According to r2SCAN, the (150) surface of CeRh2Si (Cmcm) has a workfunction of 3.79 eV.

At the DD-r2SCANH level, Al4CO4 (Cmc21) shows a lowest direct band-to-band transition energy minus band gap in DD-r2SCANH of 0.14 eV.

At the r2SCAN level, VRu4Ga3 (R-3m, no. 166) shows a net spin moment of 0.00 Bohr magnetons per atom.

According to r2SCAN+rVV10, Hg4Se3S (P-43m, no. 215) has a computed band gap of 0.00 eV.

According to r2SCAN, SrCu3As2 (C2/m, no. 12) has an electron-phonon resistivity at 300 K of 45.4 μΩ cm.

At the DD-RSH-CAM level, huntite-type SmAl3(BO3)4 (remark: 4f levels left out) shows a computed band gap of 9.41 eV.

According to r2SCAN, ScZrRhSi2 (C2/m, no. 12) has a theoretical density of 5.84 g/cm^3, an energy relative to competing phases of 20 meV/atom, an atomization energy per atom of 5.98 eV per atom and a Fermi-level density of states of 0.41 per eV per atom.

According to HSE06, thortveitite (Sc2Si2O7) has a total (electronic + ionic) dielectric constant of 9.5.

According to AMSET without the carriers' screening of phonons (r2SCAN's bands fitted to HSE06's, with spin-orbit coupling), Y3GaO6 (Cmc21, no. 36) has an n-type carrier mobility at 900 K computed with AMSET of 7 cm² V⁻¹ s⁻¹, an AMSET power factor at 900 K and optimal electron doping of 1.9 μW/(cm K²), a thermoelectric power from AMSET for 10¹⁹ electrons/cm³ at 900 K of -317 μV/K, a peak dimensionless figure of merit for electron carriers at 900 K with an assumed phonon thermal conductivity κph of 0.15, an electron mobility μe at 900 K along the second-highest-mobility axis (AMSET) of 7 cm² V⁻¹ s⁻¹ and an inverse electron lifetime due to polar phonons in the impurity-free crystal at 900 K of 486.8 per ps.

At the r2SCAN+rVV10 level, the (100) surface of rock-salt PaN shows a workfunction of 2.70 eV.

According to r2SCAN, the (011) surface of Bi24Sb2O41 (P222, no. 16) has an ionization energy of 5.07 eV.

At the r2SCAN level, Pr2AgSi3 (P6/mmm) (remark: 4f levels left out) shows a computed band gap of 0.00 eV.

According to r2SCAN+rVV10, SrCu2Sn2 (C2/m, no. 12) has a theoretical density of 6.83 g/cm^3, an energy relative to competing phases of 0 meV/atom, an atomization energy per atom of 3.82 eV per atom and a Fermi-level density of states of 0.37 per eV per atom.

At the a model fitted to full electron-phonon transport (PBEsol, on bands fitted to HSE06's, with spin-orbit coupling) level, HgCd2S3 (Cc, no. 9) shows a maximum p-type power factor (direction-averaged, from a model fitted to full matrix elements) of 15 μW/(cm K²).

At the Meep, on r2SCAN level, body-centered tetragonal In shows a WGP ER (λ = 248 nm) of 12.8 dB and a wire grid polarizer transmission (248 nm) of 48 %.

According to the RPA on the volume (on r2SCAN's orbitals), MgCu4In (F-43m, no. 216) has a RPA atomic volume of 14.50 Å3/atom.